Simulation summary

| Formula | Functional | Remark | Result |
|---|---|---|---|
| stack of two CrOCl monolayers | r2SCAN+rVV10 | - | separation work 0.237 J/m²; interlayer shear force constant per unit area 20.1 GPa/nm; interlayer distance between facing atomic planes 2.659 Å |
| Nb(100)/single-layer HfSe2 junction | r2SCAN+rVV10 | - | unrelaxed W_sep 2.317 J/m²; interfacial spacing 1.721 Å; contact work function 3.668 eV; change in vacuum level upon adsorption of the 2D material 1.233 eV |
| BP(111)B deposited on CaF2(111) | r2SCAN+rVV10 | - | interface separation energy 0.39 J/m²; minimum atom–atom distance between film and substrate 1.49 Å; interfacial dipole energy 2.04 eV |
| BaZrO3(100) deposited on rock-salt NbN(100) | r2SCAN+rVV10 | it rests on a soft mode; an idealized interface; this method failed its lab check | inverse interfacial capacitance density in the static limit 0.2 m²/F; extra SiO₂-equivalent thickness with electronic and lattice screening 0.1 Å |
| interface of β-(AlxGa1−x)2O3 (x = 0.375) with β-(InxGa1−x)2O3 (x = 0.125), coherently strained to (001)-oriented β-Ga2O3 | a dielectric-dependent hybrid+SOC | this method failed a lab check: barrier for holes | valence band lineup (β-Al0.75Ga1.25O3 measured from β-In0.25Ga1.75O3) -0.036 eV |
| interface of MgS1−xTex (x = 0.125) with MgS1−xSex (x = 0.9375), coherently strained to (001)-oriented InP | HSE06+SOC | - | conduction band lineup (MgS0.0625Se0.9375 measured from MgS0.875Te0.125) -0.098 eV; valence band lineup (MgS0.875Te0.125 measured from MgS0.0625Se0.9375) 0.256 eV; theoretical band gap of MgS0.875Te0.125 3.386 eV; theoretical band gap of MgS0.0625Se0.9375 3.544 eV |
| Al5C3N(0001)/OsAl2(101) | r2SCAN+rVV10 with HSE06 band edges | - | valence band lineup (Al5C3N measured from OsAl2) -1.82 eV; conduction band lineup (Al5C3N measured from OsAl2) -0.55 eV |
| Co2MnGa(111)/BaTiSi3O9(0001) interface | r2SCAN+rVV10 with HSE06 band edges | this method failed a lab check: a barrier's change between two metals on one substrate | ΦBn 1.22 eV; ΦBp 3.85 eV |
| I4/mcm Mo5Si3(100) on Fm-3m SrS(100) | r2SCAN+rVV10 with HSE06 band edges | this method failed a lab check: a barrier's change between two metals on one substrate | ΦBn 0.65 eV; ΦBp 2.77 eV |
| MgSb2O6(100) deposited on BaZrO3(100) | r2SCAN+rVV10 | - | interface separation energy 1.38 J/m²; minimum atom–atom distance between film and substrate 1.89 Å; interfacial dipole energy 1.93 eV |
| KI(100)/AlF3(01-12) | r2SCAN+rVV10 with HSE06 band edges | - | valence band lineup (KI measured from AlF3) 5.35 eV; conduction band lineup (KI measured from AlF3) -0.69 eV |
| HfTe3(10-1) deposited on zinc-blende BN(110) | r2SCAN+rVV10 | - | minimum atom–atom distance between film and substrate 3.05 Å; interfacial dipole energy 0.04 eV |
| GaAs/Si0.09375Ge0.90625 on GaAs(110) | HSE06+SOC | this method failed a lab check: barrier for electrons | conduction band lineup (Si0.09375Ge0.90625 measured from GaAs) -0.026 eV |
| Y0.9Nb0.1O0.97N0.42 on top of GaN | r²SCAN | a learned potential made the glass | insulator density 4.791 g/cm³; relative permittivity of the insulating film at optical frequencies 4.496 |
| Fm-3m Co2MnSn(110) on I-42d AgAlSe2(101) | r2SCAN+rVV10 with HSE06 band edges | this method failed a lab check: a barrier's change between two metals on one substrate | ΦBn 0.82 eV; ΦBp 1.49 eV |
| P4/nmm BaZrN2(001) on Pnma PrScO3(101) | r2SCAN+rVV10 | - | interface separation energy 2.34 J/m²; minimum atom–atom distance between film and substrate 2.20 Å; interfacial dipole energy -1.67 eV |
| NiAl(110) coating on SrF2(111) | r2SCAN+rVV10 | - | interfacial separation 2.17 Å |
| RuAl(110) coating on NiGe(011) | r2SCAN+rVV10 | - | interfacial separation 1.85 Å |
| Pt6Si5(001)/Zn2SnO4(101) [spinel (111)] interface | r2SCAN+rVV10 with HSE06 band edges | this method failed a lab check: a barrier's change between two metals on one substrate | ΦBn 0.32 eV; ΦBp 2.50 eV |
| W on AlP(110) | r2SCAN with HSE06 band edges | this method failed a lab check: a barrier's change between two contacts on one III–V crystal; this method failed a lab check: a barrier's change between two nitrides or other such compounds on Si or Ge | ΦBn 0.29 eV; ΦBp 1.97 eV |
| Te(10-10)/ZnIn2Se4(001) | r2SCAN+rVV10 with HSE06 band edges | - | valence band lineup (Te measured from ZnIn2Se4) 0.71 eV; conduction band lineup (Te measured from ZnIn2Se4) -0.70 eV |
| PdBi2/single-layer PtSe2 junction | r2SCAN+rVV10 | - | unrelaxed W_sep 0.413 J/m²; interfacial spacing 3.181 Å; contact work function 3.826 eV; change in vacuum level upon adsorption of the 2D material 0.852 eV |
| C2/m CuAl(001) on Pnma BiCuS2(001) | r2SCAN+rVV10 | this method failed a lab check: work of separation | interface separation energy 1.40 J/m² |
| interface of HgxMg1−xSe (x = 0.5) with HgxZn1−xTe (x = 0.25), coherently strained to (001)-oriented ZnTe | HSE06+SOC | - | conduction band lineup (Hg0.25Zn0.75Te measured from Hg0.5Mg0.5Se) 0.905 eV; valence band lineup (Hg0.5Mg0.5Se measured from Hg0.25Zn0.75Te) -1.000 eV; theoretical band gap of Hg0.5Mg0.5Se 1.374 eV; theoretical band gap of Hg0.25Zn0.75Te 1.279 eV |
| Ta(111)/In4Sn3O12(001) interface | r2SCAN+rVV10 with HSE06 band edges | this method failed a lab check: a barrier's change between two metals on one substrate | ΦBn -0.39 eV; ΦBp 3.17 eV |
| Pm-3m FeCo(110) on P-43m Cu3TaSe4(110) | r2SCAN+rVV10 | this method failed a lab check: work of separation | interface separation energy 1.69 J/m² |
| TaP(103) deposited on Lu2O3(110) | r2SCAN+rVV10 | this method failed a lab check: work of separation | interface separation energy 1.42 J/m² |
| I4/m Ti5Te4(110) on P-1 HfZrO4(001) [baddeleyite (001)] | r2SCAN+rVV10 | this method failed a lab check: work of separation | interface separation energy 1.08 J/m² |
| Hf(0001) coating on CaO(001) | r2SCAN+rVV10 | - | interfacial separation 2.54 Å |
| Dy0.9Zr0.1O1.55 on top of GaN | r²SCAN | a learned potential made the glass | insulator density 7.903 g/cm³; relative permittivity of the insulating film at optical frequencies 3.871 |
| AlInP2(112) [zincblende (110)] deposited on AlInAs2(100) [zincblende (110)], fit 4 | r2SCAN+rVV10 | - | interface separation work (W_sep) 1.89 J/m²; d_min across the interface 2.39 Å; dipole at the interface -0.05 eV |
| cubic ZnS(110) deposited on LaRhO3(100) | r2SCAN+rVV10 | - | interface separation energy 1.66 J/m²; minimum atom–atom distance between film and substrate 2.05 Å; interfacial dipole energy 0.36 eV |